Calculated properties

In experiments on Ir3Si (I4/mcm), a = 5.222, c = 7.934 Å (SeTl type). When Ir3Si (I4/mcm) is calculated with r2SCAN, the a-axis lattice constant is 5.244 Å and the unit-cell edge length c is 7.980 Å.

When a Ni_{Mn} center (site 1 of 2) in FeMn3S6 (R-3) (1 in 9) is calculated with r2SCAN (remark: doubtful), the a-axis lattice constant is 6.017 Å, the unit-cell edge length c is 16.72 Å, the mean dopant-site bond length (CN = 6) is 2.383 Å and the relative change in mean atomic volume is -1.453 %.

We ran r2SCAN on a Cu_{Co} center (next to 6 Co, 2 Ge and 3 Si) in Co7Ge3Si (P3m1) (1 in 21) and found that its a-axis lattice constant is 3.920 Å, its unit-cell edge length c is 9.961 Å, its mean dopant-site bond length (CN = 11) is 2.502 Å and its relative change in mean atomic volume is 0.325 %.

When a Bi_{Si} center in Nb3Si2 (P4/mbm) (1 in 12) is calculated with r2SCAN, the a-axis lattice constant is 6.790 Å, the unit-cell edge length c is 3.547 Å, the mean dopant-site bond length (CN = 9) is 2.802 Å and the relative change in mean atomic volume is 2.945 %.

When an As_{S} center in Zn4O3S (I-42m) (1 in 4) is calculated with r2SCAN, the a-axis lattice constant is 4.784 Å, the unit-cell edge length c is 9.522 Å, the mean dopant-site bond length (CN = 4) is 2.348 Å and the relative change in mean atomic volume is 1.091 %.

When YLa2Mg (C2/m) is calculated with r2SCAN, the a-axis lattice constant is 7.627 Å, the b is 7.626 Å and the unit-cell edge length c is 9.838 Å.

We ran r²SCAN+rVV10 on a S_{Se} center (site 2 of 3) in MoTiSe3Te (P3m1) (1 in 12) and found that its a-axis lattice constant is 3.446 Å, its unit-cell edge length c is 13.08 Å, its mean dopant-site bond length (CN = 3) is 2.421 Å and its relative change in mean atomic volume is -0.766 %.

We ran r2SCAN on SrCaZnP2 (Cmc21) and found that its a-axis lattice constant is 4.151 Å, its b is 16.20 Å and its unit-cell edge length c is 6.958 Å.